Crystal  Space group  Case  Theory  Minimum F-Mo distance [Å]  Minimum F-P distance [Å]  F offset from the closest perfect-lattice P position (a vacancy) [Å]
molybdenum monophosphide  P-6m2  F bound to the P vacancy, 6 Mo and 1 P around the fluorine atom  r2SCAN  2.23  2.72  0.46